First-principles data

Rh3P2 (P-4m2), r2SCAN structure / LAK + Boltzmann transport with a constant mean free path (remark: the same calculation in r2SCAN missed its lab check; the lattice has imaginary phonons at 295 K in one or more functionals) / apparent carrier density from the size of the mean Hall coefficient at 295 K 8.05 ×10²² cm⁻³ / Hall mobility at 295 K per nm of mean free path 0.499 cm²/(V s)
intermetallic SrAu2 (Imma), r2SCAN-relaxed structure, a < b < c / HSE06 + Boltzmann transport with a constant mean free path (remark: the same calculation in r2SCAN missed its lab check) / apparent carrier density from the size of the mean Hall coefficient at 295 K 2.01 ×10²² cm⁻³ / Hall mobility at 295 K per nm of mean free path 1.64 cm²/(V s)
copper disulfide (Pnnm), r2SCAN-relaxed structure, c < a < b / r²SCAN + Boltzmann transport with a constant mean free path (remark: this method missed its lab check) / apparent carrier density from the size of the mean Hall coefficient at 295 K 3.70 ×10²² cm⁻³ / Hall mobility at 295 K per nm of mean free path 1.38 cm²/(V s)
alpha-gold monoselenide, crystal structure from r²SCAN, cell edges b, c, a in order of increasing length / HSE06 + Boltzmann transport with a constant mean free path (remark: the same calculation in r2SCAN missed its lab check; without dispersion, so weakly bound layers or chains may lie too far apart; its Fermi surface is small, so slight doping could change this greatly; so anisotropic that a polycrystal's value can lie far from the mean; numerically unsure, as it hardly conducts in one direction) / apparent carrier density from the size of the mean Hall coefficient at 295 K 0.193 ×10²² cm⁻³
yttrium lead carbide Y3PbC (Pm-3m), after r2SCAN structural relaxation / LAK + Boltzmann transport with a constant mean free path (remark: the same calculation in r2SCAN missed its lab check) / apparent carrier density from the size of the mean Hall coefficient at 295 K 0.808 ×10²² cm⁻³ / Hall mobility at 295 K per nm of mean free path 3.56 cm²/(V s)
intermetallic K2Hg7 (P-3m1), after r2SCAN structural relaxation / LAK + Boltzmann transport with a constant mean free path (remark: the same calculation in r2SCAN missed its lab check) / apparent carrier density from the size of the mean Hall coefficient at 295 K 5.60 ×10²² cm⁻³ / Hall mobility at 295 K per nm of mean free path 0.412 cm²/(V s)
zirconium thallium carbide MAX phase, after r2SCAN structural relaxation / r²SCAN + Boltzmann transport with a constant mean free path (remark: this method missed its lab check; so anisotropic that a polycrystal's value can lie far from the mean) / apparent carrier density from the size of the mean Hall coefficient at 295 K 0.526 ×10²² cm⁻³ / Hall mobility at 295 K per nm of mean free path 5.47 cm²/(V s)
intermetallic CuBi (Pmma), r²SCAN geometry, b < a < c setting / LAK + Boltzmann transport with a constant mean free path (remark: the same calculation in r2SCAN missed its lab check; without dispersion, so weakly bound layers or chains may lie too far apart; so anisotropic that a polycrystal's value can lie far from the mean) / apparent carrier density from the size of the mean Hall coefficient at 295 K 7.70 ×10²² cm⁻³ / Hall mobility at 295 K per nm of mean free path 0.413 cm²/(V s)